Calculations on the 3C-SiC–amorphous HfO₂ interface with dielectric-dependent PBE0 (remark: a learned potential made the glass; this method failed its lab check) yield a computed insulator gap of 6.231 eV. With dielectric-dependent PBE0, we obtain for the Ge–amorphous BeO interface (remark: a learned potential made the glass; this method failed its lab check) a computed insulator gap of 8.335 eV. With dielectric-dependent PBE0, we obtain for the GaN–amorphous Ca₂Sc₂O₅ interface (remark: a learned potential made the glass) a computed insulator gap of 5.651 eV. Calculations on the 4H-SiC–amorphous CaSiO₃ interface with dielectric-dependent PBE0 (remark: a learned potential made the glass) yield a computed insulator gap of 7.344 eV. Calculations on the 1L-WSe₂–amorphous TiₓSi₁₋ₓO₂ (x = 0.9) interface with dielectric-dependent PBE0 (remark: a learned potential made the glass; this method failed its lab check) yield a computed insulator gap of 5.001 eV. With dielectric-dependent PBE0, we obtain for the GaN–amorphous In₀.₆La₀.₄O₁.₅ interface (remark: a learned potential made the glass) a computed insulator gap of 3.567 eV. Calculations on the GaN–amorphous Zn₀.₈Si₀.₂O₀.₇₃N₀.₃₁ interface with dielectric-dependent PBE0 (remark: a learned potential made the glass) yield a computed insulator gap of 3.339 eV. Calculations on the Ge–amorphous NbO₁.₅₂N₀.₆₅ interface with dielectric-dependent PBE0 (remark: a learned potential made the glass; this method failed its lab check) yield a computed insulator gap of 3.604 eV. With dielectric-dependent PBE0, we obtain for amorphous Al1O0.33N0.78 on InGaP2 (remark: a learned potential made the glass; this method failed its lab check) a computed insulator gap of 4.363 eV. With dielectric-dependent PBE0, we obtain for the GaN–amorphous Sc₀.₇Ca₀.₃O₁.₁₆N₀.₁₃ interface (remark: a learned potential made the glass) a computed insulator gap of 4.608 eV. Calculations on the Si–amorphous Hf₀.₆Sc₀.₄O₁.₈ interface with dielectric-dependent PBE0 (remark: a learned potential made the glass; this method failed its lab check) yield a computed insulator gap of 6.074 eV. With dielectric-dependent PBE0, we obtain for amorphous Ti0.6Hf0.4O2 on GaSb (remark: a learned potential made the glass; this method failed its lab check) a computed insulator gap of 4.914 eV. Calculations on the 4H-SiC–amorphous B₀.₆Si₀.₄O₁.₂₄N₀.₃₁ interface with dielectric-dependent PBE0 (remark: a learned potential made the glass) yield a computed insulator gap of 8.256 eV. Calculations on the 4H-SiC–amorphous Ga₀.₆Er₀.₄O₁.₀₉N₀.₂₇ interface with dielectric-dependent PBE0 (remark: a learned potential made the glass; 4f levels left out) yield a computed insulator gap of 4.270 eV. Calculations on the GaN–amorphous Pr₀.₆Ti₀.₄O₁.₀₃N₀.₄₄ interface with dielectric-dependent PBE0 (remark: a learned potential made the glass; 4f levels left out) yield a computed insulator gap of 3.885 eV. Calculations on the 4H-SiC–amorphous Si₂Tm₂O₇ interface with dielectric-dependent PBE0 (remark: a learned potential made the glass; 4f levels left out) yield a computed insulator gap of 7.297 eV.